At the LAK with a full core hole on r²SCAN geometries level, the O atom (of those within 4 Å) whose 1s level changes most at an O vacancy (charge +2) in a-InGaO (In:Ga = 1:5) (remark: such values missed their lab check; a learned potential made the glass; some sites aren't minima in HSE06; most sites include a lasting rearrangement of the glass) shows an O K-edge absorption centroid shift relative to the same atom without the defect, averaged over the 4 sites coordinated by 2 In and 2 Ga of -0.21 eV and an O K-edge absorption centroid shift relative to the same atom without the defect, averaged over the 6 sites coordinated by 1 In and 2 Ga of -0.15 eV.
According to LAK with a full core hole on r²SCAN geometries, the O atom (of those within 4 Å) whose 1s level changes most at an O vacancy (charge 0) in a-InGaO (In:Ga = 1:1) (remark: such values missed their lab check; a learned potential made the glass; some sites may ionize in a larger cell; some sites aren't minima in HSE06; some sites include a lasting rearrangement of the glass) has a defect-induced shift of the O K-edge XANES centroid for the same atom (mean of 32 sites) of -0.07 eV, a defect-induced shift of the O K-edge XAS centroid for the same atom (lowest of 32 sites) of -0.59 eV, an O K-edge XAS center-of-mass shift relative to the same atom with no defect (top of the range over 32 sites) of 0.34 eV, a 1σ width of the distribution of O K-edge absorption centroid shifts over 32 sites of 0.22 eV, an O K-edge XAS centroid shift versus the same atom in the defect-free cell, averaged over 5 sites with 3 Ga neighbours of -0.16 eV and an O K-edge absorption centroid shift relative to the same atom without the defect, averaged over the 11 sites coordinated by 2 In and 1 Ga of -0.06 eV.
At the LAK with a full core hole on r²SCAN geometries level, a hydroxyl's O at interstitial H (charge +1) in amorphous In-Zn oxide (In:Zn = 1:3) (remark: such values missed their lab check; a learned potential made the glass; some sites include a lasting rearrangement of the glass) shows a defect-induced shift of the O K-edge XANES centroid for the same atom (mean of 31 sites) of 0.99 eV, a defect-induced shift of the O K-edge XAS centroid for the same atom (lowest of 31 sites) of 0.43 eV, an O K-edge XAS center-of-mass shift relative to the same atom with no defect (top of the range over 31 sites) of 1.40 eV, a 1σ width of the distribution of O K-edge absorption centroid shifts over 31 sites of 0.26 eV, an O K-edge absorption centroid shift relative to the same atom without the defect, averaged over the 6 sites coordinated by 2 In and 1 Zn of 1.14 eV and an O K-edge absorption centroid shift relative to the same atom without the defect, averaged over the 4 sites coordinated by 1 In and 1 Zn of 1.08 eV.
According to r²SCAN with a full core hole, a hydroxyl's O at interstitial H (charge +1) in amorphous InGaZnO_x (In/Ga/Zn molar ratio 4/1/1) (remark: such values missed their lab check; a learned potential made the glass; some sites aren't minima in HSE06; some sites include a lasting rearrangement of the glass) has an O K-edge absorption centroid shift relative to the same atom without the defect, averaged over the 6 sites coordinated by 2 In and 1 Zn of 0.99 eV and an O K-edge XAS centroid shift versus the same atom in the defect-free cell, averaged over 11 sites with 3 In neighbours of 0.99 eV.
According to LAK with a full core hole on r²SCAN geometries, a hydroxyl's O at interstitial H (charge +1) in low-density a-InGaZnO₄ model with ρ = 5.53 g·cm⁻³ (remark: such values missed their lab check; a learned potential made the glass; some sites aren't minima in HSE06; some sites include a lasting rearrangement of the glass) has an O K-edge absorption centroid shift relative to the same atom without the defect, averaged over the 5 sites coordinated by 2 In and 1 Zn of 0.94 eV, an O K-edge XAS centroid shift versus the same atom in the defect-free cell, averaged over 3 sites with 3 In neighbours of 1.15 eV, an O K-edge absorption centroid shift relative to the same atom without the defect, averaged over the 4 sites coordinated by 1 In and 1 Ga of 0.92 eV and a centroid shift of the O K-edge X-ray absorption, same atom with versus without the defect, mean over 3 sites bonded to 1 In, 1 Ga and 1 Zn of 0.97 eV.
At the r²SCAN with half a core hole level, the O atom (of those within 4 Å) whose 1s level changes most at an O vacancy (charge +2) in amorphous In-Ga-Zn oxide (In:Ga:Zn = 1:4:1) (remark: such values missed their lab check; a learned potential made the glass; most sites include a lasting rearrangement of the glass) shows an O K-edge absorption centroid shift relative to the same atom without the defect, averaged over the 3 sites coordinated by 1 Ga and 2 Zn of 0.07 eV, an O K-edge absorption centroid shift relative to the same atom without the defect, averaged over the 3 sites coordinated by 2 In and 2 Ga of -0.34 eV, an O K-edge absorption centroid shift relative to the same atom without the defect, averaged over the 5 sites coordinated by 1 In and 2 Ga of 0.16 eV and a centroid shift of the O K-edge X-ray absorption, same atom with versus without the defect, mean over 3 sites bonded to 1 In, 1 Ga and 1 Zn of -0.31 eV.